Simulation summary

Formula  Space group  Method  Remark  Bulk-to-shear modulus ratio  Longitudinal wave speed c_L [km s⁻¹]  Transverse wave speed c_T [km s⁻¹]  Mean sound velocity v_m [km s⁻¹]  θ_Debye [K]  κ_min [W/mK]
InAg₂Ca₈  Cm  r2SCAN  metallic, and in good metals electrons carry most of the heat  2.23  3.69  1.96  2.19  203  0.41
AlZnPd₂La  P4/nmm  r2SCAN  metallic, and in good metals electrons carry most of the heat  5.95  4.02  1.49  1.69  187  0.54
Sc4SbSe2S  P2/m  r2SCAN  metallic, and in good metals electrons carry most of the heat  1.70  5.57  3.20  3.55  383  0.87
NiSiAsP2  Cm  r2SCAN  metallic, and in good metals electrons carry most of the heat  1.82  6.59  3.71  4.13  485  1.2
AlAg₃Sr₄  Pmm2  r2SCAN  metallic, and in good metals electrons carry most of the heat  2.50  3.10  1.58  1.77  166  0.34
Au₃Mg₂Sc  P3̄m1  r2SCAN  metallic, and in good metals electrons carry most of the heat  2.82  3.75  1.84  2.06  234  0.60
Y₃La₅Te₈  R3̄m  r²SCAN+rVV10  metallic, and in good metals electrons carry most of the heat  2.63  3.84  1.93  2.17  203  0.43
GaTi₃C  Cmmm  r2SCAN  metallic, and in good metals electrons carry most of the heat  1.82  7.03  3.96  4.40  539  1.4
Li₃SbO₃  I4̄3m  r2SCAN  -  1.16  5.61  3.55  3.91  519  1.4
Ag₂CeRb₂Se₄  C2/m  r²SCAN+rVV10  -  1.90  3.28  1.83  2.03  200  0.42
ErNa₃Cl₆  P2₁/c  r²SCAN+rVV10  -  2.06  3.68  2.00  2.23  230  0.51
IrPtCoO₆  P3̄1c  r²SCAN+U  -  2.30  4.99  2.62  2.93  393  1.2